First-principles data

orthorhombic Hg2ZnTeS2 (Imm2, no. 44), (100) slab, 8.6 Å thick film; HSE06; calculated band gap Eg: 2.0 eV
cubic cadmium fluoride, (111) slab, 9.3 Å thick film; HSE06@PBE; calculated band gap Eg: 5.2 eV [observed: bulk CdF2 (cubic fluorite, Fm-3m): band gap 8.0 eV]
trigonal ordered LiCl0.5Br0.5 (P3m1, no. 156), (11-20) slab, 8.0 Å thick film; PBEsol; calculated band gap Eg: 5.3 eV
NaBiSe2 (Fd-3m); HSE06@PBE; calculated band gap Eg: 2.0 eV